Calculated properties

DFT (r2SCAN) run on UReB4 in Pbam finished: mean atomic volume = 10.3 Å^3/atom
r2SCAN+rVV10 run on Bi₂Zr₂Ba in I4/mmm, tetragonal finished: elastic modulus c11 = 80.1 GPa, elastic modulus c12 = 46.4 GPa, elastic modulus c13 = 32.6 GPa, elastic modulus c33 = 71.4 GPa, elastic modulus c44 = 31.8 GPa, elastic modulus c66 = 25.1 GPa